DFT results

Q: What does r2SCAN+rVV10 give for initially bare monoclinic HfO2(-111), after replacing 3.1 O per nm² by S (1.31 nm² cell)?
A: The number of broken back bonds in the cell is 0.0.

Task: estimate the PBEsol on r2SCAN+rVV10 geometries result for anatase TiO2 with 4 F for O and 1 Ti vacancy in 16 formula units (lowest arrangement found, stress-free, space group C2, the ideal anatase cell's axes a ≤ b) (remark: not checked against measurements).
Answer: mean Born effective charge of Ti along a 6.21 e, mean Born effective charge of Ti along b 6.21 e, mean Born effective charge of Ti along c 5.56 e, mean Born effective charge of O along a -3.07 e, mean Born effective charge of O along b -3.07 e and mean Born effective charge of O along c -2.79 e

Task: estimate the LAK on r2SCAN geometries result for an O atom (bonded to 3 Ga; 3.01 Å from the defect) at an O vacancy holding one H (charge +1; as H on metal; the missing O was bonded to 3 Ga; nearest metals Ga at 1.8 Å, Ga at 2.0 Å, Ga at 2.3 Å, Zn at 3.2 Å and Ga at 3.3 Å) in a-GaZnO (Ga:Zn = 2:1) (remark: such values missed their lab check; a learned potential made the glass).
Answer: quadrupole coupling C_Q of ¹⁷O 6.11 MHz

Q: What does ωB97M-V/C-PCM//B3LYP-D4 give for the process H₂O₂ + Ge(OH)₃(SnH₃) → H₂O + Ge(OH)₃(OSnH₃) in the aqueous phase (undissociated solutes at 1 mol L⁻¹ in pure water, no explicit solvent molecules) (remark: checked against only a few measurements)?
A: The Gibbs energy of reaction at 25 °C is -356.6 kJ/mol.